Simulation summary

Compound & Case & Functional & Remark & Result \\
\hline
amorphous In-Ga-Zn-O (In:Ga:Zn = 2:1:3) & O atom (neighbours Ga at 1.82 Å (which has 4 O), Zn at 1.99 Å (4 O), Zn at 2.04 Å (5 O), Zn at 2.23 Å (5 O)), defect-free, melt-quenched sample 5, broadened by 1 eV, energy scale aligned to the experimental peak of ZnO & LAK with a full core hole on r²SCAN geometries & such values missed their lab check; a learned potential made the glass & E_onset (O K-edge, σ = 0.25 Mb) 532.42 eV; centroid energy of the O K-edge absorption spectrum between 528 and 548 eV 538.39 eV; O K-edge XANES peak energy (peak 1 of 3) 534.9 eV; O K-edge absorption peak energy (2nd of 3 peaks) 537.1 eV; photon energy at the 3rd of 3 O K-edge absorption maxima 544.8 eV \\
hydroxylated β-Ga2O3(010), with 5.8 terminal OH and 5.8 bridging OH per nm² & reaction OH* + N2H4 → NHNH2* + H2O (surface group's replacement), 1.37 nm² cell & RPBE//r²SCAN+rVV10 & not checked against measurements & precursor-state adsorption energy before reaction (negative = bound) -0.51 eV; reaction energy from separated reactants to separated products 0.92 eV; reaction energy at the most stable site found, from separated reactants to separated products 0.32 eV; E(adsorbed products) − E(separated reactants), before desorption 0.57 eV; product desorption energy 0.35 eV \\
amorphous In-Ga-Zn oxide (In:Ga:Zn = 2:1:1) & O atom (neighbours Zn at 1.93 Å (which has 4 O), In at 2.14 Å (5 O), In at 2.16 Å (6 O), In at 2.47 Å (5 O); 2.23 Å from the defect) at an O vacancy holding one H (charge -1; as H on metal; the missing O was bonded to 3 In and 1 Zn; nearest metals In at 1.8 Å, In at 2.1 Å, Zn at 2.2 Å, In at 2.3 Å and Ga at 3.2 Å) & LAK ΔSCF on r²SCAN geometries & not checked against measurements; a learned potential made the glass; it may ionize in a larger cell; metals trap two of the electrons, and in HSE06 such forms are almost never as stable as charge +1; without the cell's charged background, about 0.2 eV higher per unit of positive charge & O 1s BE shift vs. mean O BE of the defect-free film -0.75 eV \\
amorphous In-Zn-O with In:Zn = 1:3 & Zn atom (bonded to 4 O; to 5 O without the defect; 3.69 Å from the defect) at interstitial H (charge -1; as H on metal; nearest metals Zn at 1.6 Å, Zn at 1.7 Å, In at 3.0 Å, Zn at 3.0 Å and In at 3.1 Å) & LAK on r²SCAN geometries & such values missed their lab check; a learned potential made the glass; the structure isn't a minimum in HSE06; usually not the lowest form at this charge & ⁶⁷Zn NMR quadrupolar coupling parameter C_Q 32.4 MHz \\